{"compound": "zinc blende Al0.83Sc0.17N doped with 8.33% Y on the cation sites", "system": "fully relaxed Al36Sc8Y4N48 supercell, one special quasi-random structure", "method": "r2SCAN", "remark": "not checked against measurements", "ΔE relative to wurtzite [meV per formula unit]": 89.4}
{"compound": "Sc-doped layered hexagonal AlN (16.7% of cation sites, layers held flat)", "system": "fully relaxed Al40Sc8N48 supercell, one special quasi-random structure", "method": "r2SCAN", "remark": "not checked against measurements", "ΔE relative to wurtzite [meV per formula unit]": 153.3}